First-principles data

| crystal | space group | case | method | remark | κ_ph at T = 200 K [W m-1 K-1] | κ_ph at T = 400 K [W m-1 K-1] | κ_ph at T = 600 K [W m-1 K-1] |
|---|---|---|---|---|---|---|---|
| 3C-carborundum | F4̄3m | interstitial chromium, 1 × 10^20 defects per cm^3, each with charge +1 and 5 unpaired electrons, no phonon scattering by free carriers | HSE06 (partly with r²SCAN force constants) + T-matrix and Boltzmann transport | the same calculation in r2SCAN missed its lab check on dopants that give free carriers; the defect's scattering is probably a little low; leaves out scattering by the defect's spin or reorientation; may not be converged in the phonon mesh | 331 | 178 | 127 |
| monoclinic hafnium(IV) oxide | - | substitutional gold on the hafnium site, orientationally averaged, 1×10²⁰ cm⁻³ defects in the -3 charge state, Au displaced on relaxation into an interstitial–vacancy-like pair, without phonon–carrier scattering | PBEsol (partly with r²SCAN force constants) + T-matrix and Boltzmann transport | the same calculation in r2SCAN missed its lab check on dopants that give free carriers; the defect's scattering is probably a little low; the host's anharmonic force constants fit less well than usual | 10.6 | 6.49 | 4.87 |
| α-gallium sesquioxide | - | interstitial silicon, q = +4, defect density 1×10²⁰ cm⁻³, without phonon-carrier scattering, orientational average | r²SCAN + T-matrix and Boltzmann transport | this method missed its lab check on dopants that give free carriers; the defect's scattering is probably a little low | 17.3 | 9.19 | 6.45 |
| wurtzite gallium mononitride | - | substitutional lithium on the gallium site, charge q = 0, 2S = 2, n_def = 1×10²⁰ cm⁻³, direction-averaged | HSE06 (partly with r²SCAN force constants) + T-matrix and Boltzmann transport | the same calculation in r2SCAN missed its lab check; leaves out scattering by the defect's spin or reorientation; the change in the bonds probably reaches beyond the atoms calculated; from a small supercell, whose images affect the defect strongly; rough, as its distortion may be an artifact of one k-point | 125 | 73.0 | 54.2 |